Relaxed structures from a DFT study of B on Al's site at the As core of the perfect 60° dislocation in AlAs (F-43m)

They can include metastable forms and reference structures, such as a clean host or a free molecule. Learned potentials proposed many of the starting structures, and made any amorphous part.

The defect in the dipole's cell (Al287As288B), relaxed in r2SCAN:
576
Lattice="18.933 -19.7561 -0.9002 22.6942 19.7561 0.4501 0 0 16.0645" pbc="T T T"
As 24.822 -0.434 -0.272
As 23.018 -3.706 -0.019
Al 18.327 -2.873 -0.035
Al 25.328 -2.868 -0.017
As 20.882 -6.99 0.143
Al 23.191 -6.17 0.115
As 16.09 -3.751 0.062
As 30.359 -3.428 0.144
As 20.668 -16.871 0.205
Al 23.041 -16.036 0.201
As 23.206 -13.566 0.225
Al 25.567 -12.776 0.237
As 25.622 -10.281 0.209
Al 20.941 -9.454 0.208
Al 27.965 -9.445 0.244
As 27.974 -6.922 0.173
Al 16.263 -6.192 0.212
Al 30.313 -5.996 0.233
Al 16.139 -16.049 0.264
As 16.291 -13.592 0.322
Al 18.596 -12.746 0.259
As 18.635 -10.288 0.259
Al 14.071 -9.491 0.38
As 14.009 -7.068 0.385
B 11.584 -3.126 0.395
Al 32.904 -2.764 0.442
As 11.226 -1.041 0.38
As 11.785 -10.311 0.505
Al 9.514 -6.357 0.6
As 40.486 -0.434 0.605
Al 35.976 0.434 0.64
As 7.183 -7.028 0.72
As 9.678 -3.955 0.67
As 33.582 -0.365 0.7
As 36.527 2.854 0.779
Al 5.184 -2.839 0.877
Al 32.191 3.943 0.946
Al 34.493 7.035 0.896
Al 1.23 0.449 1.046
As 32.173 6.343 1
As 5.76 -0.421 1.067
Al 8.198 0.328 1.072
As 8.853 2.752 1.132
As 29.928 3.112 1.062
Al 29.867 10.307 1.101
As 11.331 6.008 1.229
Al 27.591 7.092 1.17
As 13.676 9.451 1.236
As 27.563 9.518 1.194
Al 11.351 3.462 1.26
As 25.336 6.194 1.291
Al 13.663 6.927 1.294
As 20.688 9.45 1.323
Al 16.023 10.274 1.302
Al 22.996 10.294 1.292
As 16.095 12.763 1.304
As 23.058 12.753 1.323
Al 18.456 13.568 1.344
Al 25.365 13.612 1.28
As 16.253 2.844 1.428
Al 25.462 3.746 1.352
As 18.414 6.155 1.362
Al 20.723 6.987 1.351
As 18.666 16.034 1.405
As 25.555 16.067 1.363
Al 21.045 16.887 1.409
As 14.443 -0.51 1.547
As 23.22 2.862 1.453
Al 18.56 3.69 1.45
Al 16.68 0.398 1.637
As 21.359 -0.437 1.713
As 28.267 -0.369 1.723
Al 23.622 0.423 1.696
As 19.508 -3.712 1.999
As 26.619 -3.655 2.034
Al 14.869 -2.908 2.009
Al 21.79 -2.877 1.96
Al 30.256 0.916 2
As 24.402 -6.976 2.139
Al 19.702 -6.167 2.142
Al 28.966 -2.767 2.085
Al 19.555 -16.033 2.222
Al 22.056 -12.74 2.235
As 22.108 -10.271 2.219
Al 24.439 -9.456 2.209
As 17.421 -7.009 2.221
Al 26.73 -6.137 2.16
As 12.619 -3.762 2.156
As 17.222 -16.898 2.26
As 19.727 -13.572 2.26
Al 15.195 -12.737 2.346
As 29.126 -10.325 2.269
Al 17.492 -9.458 2.272
As 31.486 -6.89 2.268
As 15.205 -10.298 2.377
Al 12.835 -6.204 2.359
Al 33.87 -6.139 2.408
Al 10.638 -9.54 2.532
As 34.04 -3.656 2.457
Al 36.48 -2.867 2.518
As 10.609 -7.14 2.595
As 37.034 -0.442 2.638
Al 39.41 0.426 2.622
Al 6.076 -6.204 2.747
Al 8.546 -3.102 2.718
Al 32.661 0.694 2.748
As 6.214 -3.771 2.829
Al 35.524 3.782 2.806
As 33.23 3.063 2.927
As 35.596 6.208 2.885
As 2.31 -0.406 3.047
Al 31.035 7.108 3.028
As 9.053 -0.721 3.089
Al 4.693 0.446 3.077
As 5.245 2.877 3.108
Al 7.679 3.626 3.137
Al 28.778 3.906 3.098
As 31.002 9.516 3.088
As 7.789 6.12 3.152
As 28.743 6.314 3.16
Al 10.162 6.902 3.22
Al 12.512 10.331 3.226
Al 26.424 10.323 3.216
As 12.669 2.738 3.294
As 14.888 6.134 3.323
Al 24.179 7.014 3.304
As 17.199 9.449 3.318
As 24.137 9.466 3.291
Al 19.53 10.274 3.332
As 19.602 12.741 3.349
As 26.463 12.762 3.268
Al 21.934 13.584 3.341
As 26.61 2.906 3.362
Al 14.995 3.647 3.398
Al 22.049 3.706 3.448
As 21.895 6.163 3.362
Al 17.219 6.971 3.36
As 22.145 16.044 3.408
Al 24.486 16.919 3.384
Al 13.149 0.275 3.45
As 19.769 2.861 3.481
As 17.888 -0.436 3.689
As 24.822 -0.434 3.744
Al 20.157 0.414 3.686
Al 27.047 0.492 3.685
As 23.016 -3.706 3.997
Al 18.288 -2.875 3.969
Al 25.327 -2.868 4
Al 23.19 -6.171 4.132
As 16.031 -3.742 4.054
As 20.668 -16.871 4.222
Al 23.042 -16.037 4.219
As 23.206 -13.567 4.243
As 25.622 -10.28 4.227
Al 20.941 -9.452 4.225
As 20.88 -6.989 4.16
As 27.974 -6.921 4.19
Al 16.252 -6.182 4.22
Al 30.313 -5.996 4.249
As 30.359 -3.428 4.161
Al 16.14 -16.048 4.282
As 16.291 -13.591 4.341
Al 25.567 -12.774 4.255
Al 18.596 -12.745 4.276
As 18.634 -10.286 4.276
Al 27.966 -9.444 4.261
Al 11.628 -3.007 4.337
Al 14.059 -9.454 4.381
As 13.981 -7.016 4.366
As 11.137 -0.625 4.38
As 11.785 -10.305 4.52
Al 32.905 -2.764 4.459
Al 9.468 -6.374 4.622
As 40.487 -0.433 4.621
As 7.148 -7.06 4.737
As 9.464 -3.991 4.733
As 33.584 -0.365 4.716
Al 35.978 0.434 4.657
As 36.527 2.854 4.796
Al 5.216 -2.844 4.869
Al 34.494 7.041 4.911
Al 32.191 3.947 4.962
As 32.174 6.346 5.015
As 5.764 -0.427 5.086
Al 8.202 0.336 5.084
Al 1.232 0.449 5.062
As 8.861 2.757 5.146
As 29.928 3.114 5.078
Al 29.85 10.285 5.117
As 11.335 6.013 5.246
Al 27.585 7.082 5.186
As 27.548 9.504 5.21
Al 11.362 3.465 5.269
As 25.331 6.188 5.307
Al 13.666 6.936 5.311
As 13.678 9.457 5.253
As 20.69 9.452 5.338
Al 16.026 10.278 5.319
Al 22.999 10.295 5.307
As 16.096 12.766 5.321
As 23.062 12.754 5.337
Al 25.371 13.614 5.291
As 16.254 2.851 5.443
Al 25.459 3.742 5.368
As 18.416 6.158 5.379
Al 20.726 6.989 5.368
Al 18.458 13.57 5.361
As 18.667 16.036 5.421
As 25.576 16.066 5.366
Al 21.046 16.888 5.425
As 23.217 2.859 5.469
Al 18.563 3.691 5.468
As 14.424 -0.515 5.556
As 21.358 -0.438 5.731
As 28.267 -0.368 5.739
Al 16.664 0.4 5.652
Al 23.621 0.421 5.713
As 19.488 -3.709 6.005
Al 21.776 -2.879 5.97
Al 30.257 0.917 6.013
As 26.617 -3.656 6.051
Al 14.907 -2.908 6.071
Al 28.964 -2.767 6.101
Al 19.556 -16.033 6.239
As 22.107 -10.271 6.236
Al 24.439 -9.457 6.227
As 17.409 -7.002 6.232
As 24.401 -6.977 6.156
Al 19.693 -6.164 6.156
Al 26.729 -6.138 6.177
As 17.223 -16.897 6.278
As 19.728 -13.572 6.278
Al 22.057 -12.741 6.252
As 29.128 -10.324 6.286
Al 17.486 -9.452 6.285
As 31.487 -6.889 6.285
Al 15.19 -12.722 6.356
As 15.194 -10.278 6.38
Al 12.861 -6.25 6.416
Al 33.871 -6.137 6.425
As 12.723 -3.833 6.373
Al 10.634 -9.534 6.547
As 34.042 -3.655 6.474
Al 36.482 -2.867 6.535
As 10.607 -7.133 6.606
Al 39.413 0.426 6.64
As 37.036 -0.442 6.654
Al 6.061 -6.215 6.768
Al 8.464 -3.104 6.785
Al 32.661 0.695 6.763
Al 35.524 3.785 6.822
As 6.151 -3.781 6.87
As 33.231 3.064 6.942
As 35.596 6.211 6.9
Al 31.034 7.107 7.044
As 9.023 -0.732 7.113
As 2.311 -0.409 7.063
Al 4.692 0.439 7.093
As 5.249 2.871 7.123
Al 28.777 3.904 7.114
As 31 9.514 7.104
Al 7.682 3.626 7.151
As 7.791 6.12 7.169
As 28.742 6.312 7.176
Al 10.164 6.903 7.236
Al 12.513 10.333 7.243
Al 26.418 10.317 7.234
As 12.667 2.736 7.309
As 14.888 6.134 7.34
Al 24.177 7.011 7.321
As 17.2 9.449 7.334
As 24.132 9.462 7.308
Al 19.531 10.273 7.347
As 26.451 12.755 7.287
As 26.609 2.904 7.379
Al 14.993 3.646 7.414
As 21.894 6.162 7.379
Al 17.219 6.971 7.376
As 19.604 12.741 7.364
Al 21.936 13.584 7.355
As 22.153 16.043 7.419
Al 24.498 16.916 7.391
Al 13.135 0.272 7.461
As 19.768 2.862 7.498
Al 22.048 3.705 7.465
As 17.883 -0.436 7.702
Al 20.152 0.415 7.701
Al 27.046 0.491 7.701
As 24.821 -0.434 7.761
As 23.005 -3.705 8.011
Al 18.315 -2.871 8.005
Al 25.319 -2.869 8.014
Al 23.185 -6.17 8.147
As 16.071 -3.739 8.107
As 20.671 -16.874 8.238
Al 23.045 -16.042 8.235
As 25.623 -10.284 8.244
Al 20.936 -9.45 8.239
As 20.873 -6.986 8.173
As 27.975 -6.923 8.207
Al 16.259 -6.182 8.246
As 30.359 -3.428 8.176
Al 16.137 -16.041 8.295
As 23.208 -13.571 8.259
Al 25.569 -12.78 8.273
Al 18.593 -12.741 8.29
As 18.629 -10.281 8.29
Al 27.966 -9.447 8.279
Al 30.313 -5.996 8.266
As 16.286 -13.581 8.353
Al 14.065 -9.472 8.412
As 13.998 -7.043 8.418
Al 11.631 -3.01 8.446
As 11.121 -0.631 8.388
As 11.783 -10.304 8.535
Al 32.905 -2.763 8.474
Al 9.466 -6.385 8.64
As 40.491 -0.435 8.638
As 33.583 -0.364 8.732
Al 35.977 0.435 8.672
As 7.145 -7.064 8.754
As 9.461 -4.003 8.754
As 36.527 2.855 8.811
Al 5.179 -2.843 8.905
Al 34.492 7.042 8.927
Al 32.191 3.945 8.978
As 32.173 6.344 9.031
As 5.755 -0.429 9.107
Al 8.193 0.336 9.108
Al 1.237 0.445 9.081
As 29.929 3.112 9.094
Al 29.847 10.281 9.133
As 8.859 2.754 9.164
Al 27.583 7.079 9.202
As 27.545 9.501 9.226
Al 11.361 3.461 9.287
As 11.334 6.009 9.262
As 25.329 6.186 9.324
Al 13.665 6.933 9.328
As 13.678 9.456 9.27
Al 16.026 10.277 9.336
Al 22.994 10.292 9.324
As 16.097 12.765 9.337
Al 25.362 13.609 9.311
Al 25.457 3.74 9.385
As 18.413 6.154 9.395
Al 20.723 6.985 9.384
As 20.687 9.449 9.355
As 23.055 12.751 9.355
Al 18.46 13.569 9.377
As 18.673 16.035 9.437
As 25.55 16.063 9.392
Al 21.055 16.886 9.44
As 16.248 2.845 9.46
As 23.215 2.858 9.487
Al 18.558 3.687 9.485
As 14.414 -0.525 9.568
As 21.355 -0.439 9.747
Al 16.655 0.392 9.666
Al 23.618 0.42 9.73
As 28.267 -0.369 9.754
As 19.492 -3.71 10.043
Al 21.779 -2.879 9.996
Al 30.257 0.916 10.031
As 26.617 -3.656 10.063
Al 14.9 -2.915 10.108
Al 28.964 -2.767 10.115
As 22.106 -10.271 10.248
Al 24.437 -9.457 10.24
As 24.4 -6.977 10.169
Al 19.696 -6.165 10.177
Al 26.729 -6.138 10.191
As 17.222 -16.897 10.289
Al 19.555 -16.033 10.252
As 19.726 -13.572 10.289
Al 22.056 -12.74 10.265
As 29.127 -10.332 10.304
Al 17.487 -9.453 10.305
As 17.413 -7.003 10.257
As 31.487 -6.892 10.301
Al 15.191 -12.727 10.378
As 15.197 -10.284 10.412
Al 33.87 -6.139 10.44
Al 12.859 -6.247 10.452
As 12.716 -3.829 10.483
As 34.042 -3.656 10.489
Al 36.482 -2.868 10.549
Al 10.634 -9.537 10.564
As 10.607 -7.136 10.625
As 37.035 -0.442 10.669
Al 39.411 0.426 10.652
Al 6.058 -6.217 10.784
Al 8.459 -3.116 10.797
Al 32.661 0.695 10.78
Al 35.523 3.783 10.837
As 6.144 -3.784 10.891
As 35.596 6.21 10.914
As 33.23 3.064 10.959
As 9.021 -0.747 11.126
As 2.315 -0.41 11.086
Al 4.701 0.434 11.123
As 5.247 2.868 11.142
Al 28.778 3.903 11.13
Al 31.035 7.105 11.061
As 31 9.512 11.12
Al 7.681 3.613 11.173
As 7.792 6.11 11.188
As 28.742 6.311 11.192
As 12.662 2.728 11.329
Al 10.165 6.892 11.256
Al 24.174 7.009 11.337
As 24.129 9.46 11.325
Al 12.512 10.328 11.261
Al 26.415 10.314 11.251
As 26.448 12.752 11.304
As 26.609 2.904 11.394
Al 14.988 3.639 11.431
As 14.885 6.128 11.357
As 21.89 6.158 11.396
Al 17.216 6.967 11.392
As 17.198 9.446 11.351
Al 19.529 10.271 11.365
As 19.602 12.739 11.382
Al 21.934 13.582 11.374
As 22.15 16.041 11.442
Al 24.493 16.915 11.422
Al 13.134 0.264 11.479
As 19.762 2.856 11.516
Al 22.043 3.701 11.482
As 17.876 -0.444 11.717
Al 20.146 0.409 11.717
Al 27.047 0.491 11.717
As 24.822 -0.435 11.776
As 23.019 -3.707 12.026
Al 18.291 -2.878 12.036
Al 25.328 -2.869 12.03
Al 23.042 -16.037 12.249
As 20.88 -6.99 12.189
As 27.974 -6.922 12.221
Al 23.19 -6.171 12.163
As 16.035 -3.74 12.161
As 30.359 -3.428 12.191
As 20.667 -16.872 12.253
Al 16.139 -16.049 12.31
As 23.205 -13.567 12.272
Al 25.567 -12.777 12.285
Al 18.596 -12.746 12.305
As 18.634 -10.287 12.305
As 25.622 -10.281 12.257
Al 20.94 -9.453 12.255
Al 27.965 -9.446 12.292
Al 16.255 -6.18 12.268
Al 30.312 -5.996 12.281
As 16.291 -13.592 12.368
Al 14.062 -9.464 12.438
As 11.114 -0.625 12.404
As 11.786 -10.31 12.549
As 13.992 -7.03 12.456
Al 32.905 -2.764 12.489
Al 11.611 -3.007 12.558
Al 9.466 -6.389 12.659
As 33.583 -0.365 12.748
As 40.485 -0.434 12.653
Al 35.978 0.434 12.688
As 7.144 -7.067 12.769
As 9.44 -4.007 12.774
As 36.527 2.854 12.826
Al 5.201 -2.844 12.937
Al 34.494 7.037 12.942
Al 32.191 3.945 12.995
As 32.173 6.345 13.049
As 5.781 -0.432 13.134
Al 1.23 0.448 13.094
As 29.928 3.113 13.111
Al 29.848 10.279 13.148
Al 8.25 0.291 13.157
As 8.856 2.731 13.186
Al 27.584 7.079 13.218
As 27.545 9.5 13.242
Al 11.349 3.431 13.312
As 11.333 5.99 13.283
As 25.329 6.186 13.34
Al 13.66 6.922 13.346
As 13.676 9.447 13.287
Al 22.994 10.291 13.342
Al 25.366 13.61 13.33
Al 25.459 3.741 13.4
As 18.409 6.148 13.412
Al 20.719 6.982 13.401
As 20.686 9.446 13.372
Al 16.022 10.272 13.352
As 16.094 12.761 13.354
As 23.057 12.75 13.373
Al 18.456 13.567 13.393
As 25.565 16.063 13.417
As 16.238 2.831 13.478
As 23.217 2.858 13.501
Al 18.549 3.68 13.503
As 18.666 16.033 13.453
Al 21.045 16.886 13.457
As 14.402 -0.533 13.592
Al 16.648 0.378 13.683
Al 23.621 0.421 13.744
As 21.358 -0.439 13.76
As 28.267 -0.368 13.771
As 19.513 -3.715 14.046
Al 21.793 -2.879 14.005
Al 30.257 0.917 14.045
As 26.62 -3.656 14.081
Al 28.966 -2.767 14.132
As 24.402 -6.977 14.186
Al 19.702 -6.169 14.191
Al 26.73 -6.138 14.207
Al 14.822 -2.923 14.166
As 17.222 -16.898 14.307
Al 19.554 -16.033 14.269
As 19.727 -13.572 14.307
Al 22.056 -12.74 14.282
As 22.108 -10.271 14.265
As 29.126 -10.328 14.317
Al 17.492 -9.46 14.319
Al 24.438 -9.456 14.256
As 17.421 -7.011 14.268
As 31.486 -6.891 14.316
Al 15.194 -12.738 14.39
As 15.205 -10.299 14.42
Al 12.845 -6.226 14.491
Al 33.869 -6.139 14.456
As 34.04 -3.657 14.505
Al 10.637 -9.551 14.578
As 10.611 -7.155 14.634
Al 36.479 -2.868 14.566
As 12.604 -3.803 14.669
As 37.034 -0.442 14.686
Al 39.409 0.425 14.67
Al 6.065 -6.221 14.802
Al 8.48 -3.121 14.834
Al 32.661 0.694 14.795
As 6.168 -3.792 14.927
Al 35.523 3.782 14.854
As 35.596 6.208 14.932
As 33.23 3.062 14.975
As 2.307 -0.408 15.097
Al 4.689 0.443 15.121
Al 28.777 3.904 15.147
Al 31.033 7.105 15.078
As 31 9.512 15.136
As 9.097 -0.784 15.193
As 5.244 2.875 15.155
Al 7.679 3.623 15.182
As 7.789 6.117 15.199
As 28.742 6.312 15.209
Al 10.162 6.898 15.265
As 24.134 9.462 15.342
Al 12.511 10.33 15.275
Al 26.42 10.316 15.267
As 26.453 12.753 15.322
As 12.622 2.647 15.364
As 26.609 2.905 15.411
As 14.871 6.096 15.372
As 21.894 6.161 15.412
Al 17.204 6.951 15.408
Al 24.177 7.011 15.353
As 17.192 9.434 15.367
Al 19.524 10.265 15.38
As 19.599 12.735 15.398
Al 21.931 13.581 15.389
Al 24.487 16.917 15.433
Al 13.111 0.169 15.533
As 19.768 2.86 15.53
Al 14.961 3.596 15.452
Al 22.048 3.704 15.497
As 22.145 16.041 15.456
As 17.887 -0.44 15.731
Al 20.154 0.413 15.73
Al 27.047 0.492 15.733
